Calculated properties

| formula | space group | case | functional | remark | result |
|---|---|---|---|---|---|
| NaCl-type InTe | - | -1.2% uniaxial strain along [111] | DFT (PBEsol) | - | density of states N(E) averaged over approximately E_F ± 0.2 eV 0.449 states/eV per atom; average electron speed at the Fermi level 10.34 10⁵ m/s; strain-induced change in total energy 0.598 meV/atom; σ (uniaxial, tension positive) -0.463 GPa |
| C6H10BrNPbS2 | P-1 | - | r²SCAN+D3(BJ) | doubtful | hole effective mass (harmonic mean over directions) 2.329 m_0 |